PBEsol on HSE06 geometries predicts that the Au_Si-Ga_Si associate in elemental silicon-I (charge -1, spin 1/2, about Cs symmetry, nucleus: Si with 3 Si at 2.32 to 2.36 Å and 1 Au at 2.36 Å, 4.1 Å from the atom with the most spin) (remark: rough, as it's sensitive to the k-mesh; the isotropic part lacks core polarization) has a ²⁹Si isotropic hyperfine coupling constant of 12.8 MHz and an A_dip(²⁹Si) (A∥ = A_iso + 2A_dip) of 0.78 MHz. HSE06 predicts that the Cd_Ga-Si_Ga associate in α-gallium(III) nitride (charge +1, spin 1/2, about C1 symmetry, nucleus: Si with 4 N at 1.74 to 1.80 Å, part of the defect, 3.92 Å from the atom with the most spin) (remark: the isotropic part lacks core polarization) has a ²⁹Si isotropic hyperfine coupling constant of 1.44 MHz and an A_dip(²⁹Si) (A∥ = A_iso + 2A_dip) of -0.18 MHz. DD-PBE0 on HSE06 geometries predicts that Ni_Si in disilicon dinitride oxide (space group Cmc21) (charge -1, spin 3/2, about C1 symmetry, nucleus: Si with 1 O at 1.63 Å and 3 N at 1.68 to 1.73 Å, 3.0 Å from the atom with the most spin) (remark: the isotropic part lacks core polarization) has a ²⁹Si isotropic hyperfine coupling constant of 1.51 MHz and an A_dip(²⁹Si) (A∥ = A_iso + 2A_dip) of -0.41 MHz. PBEsol on HSE06 geometries predicts that a vanadium-on-Si substitution next to the H interstitial in 4H-carborundum (space group P63mc) (4H polytype, charge -1, spin 1/2, on the hexagonal site of Si, about Cs symmetry, nucleus: Si with 4 C at 1.84 to 1.89 Å, 3.13 Å from the atom with the most spin, mean of 2 alike) (remark: a mean over unlike nuclei or directions; the isotropic part lacks core polarization) has a ²⁹Si isotropic hyperfine coupling constant of -22.3 MHz and an A_dip(²⁹Si) (A∥ = A_iso + 2A_dip) of -1.28 MHz. DD-PBE0 on HSE06 geometries gives Zn_Hf in hafnium orthosilicate (space group I41/amd) (charge -1, spin 1/2, about Cs symmetry, nucleus: Si with 4 O at 1.57 to 1.67 Å, 1.67 Å from the atom with the most spin) (remark: this charge is never the stable one; the isotropic part lacks core polarization) a ²⁹Si isotropic hyperfine coupling constant of 28.5 MHz and an A_dip(²⁹Si) (A∥ = A_iso + 2A_dip) of -0.81 MHz. HSE06 predicts that the Si_Zr-V_O associate in m-zirconium oxide (charge -1, spin 1/2, on the O site with 3 Zr at a mean 2.09 Å, about C1 symmetry, nucleus: Si with 2 O at 1.69 to 1.72 Å and 1 Zr at 2.77 Å, part of the defect and with the most spin) (remark: the isotropic part lacks core polarization) has a ²⁹Si isotropic hyperfine coupling constant of -699 MHz and an A_dip(²⁹Si) (A∥ = A_iso + 2A_dip) of -60.0 MHz. r²SCAN on HSE06 geometries predicts that C on B's site next to Si on B's site in h-BN (space group P63/mmc) (at the measured lattice, charge +1, spin 1/2, about C1 symmetry, nucleus: Si with 3 N at 1.68 to 1.74 Å, part of the defect and with the most spin) (remark: the isotropic part lacks core polarization) has a ²⁹Si isotropic hyperfine coupling constant of -934 MHz and an A_dip(²⁹Si) (A∥ = A_iso + 2A_dip) of -61.0 MHz. r²SCAN on HSE06 geometries gives Al on Si's site next to Al on Si's site in beta-Si3N4 (space group P63/m) (charge -1, spin 1/2, about Cs symmetry, nucleus: Si with 4 N at 1.74 Å, 3.33 Å from the atom with the most spin, mean of 2 alike) (remark: the isotropic part lacks core polarization) a ²⁹Si isotropic hyperfine coupling constant of 3.69 MHz and an A_dip(²⁹Si) (A∥ = A_iso + 2A_dip) of -0.57 MHz.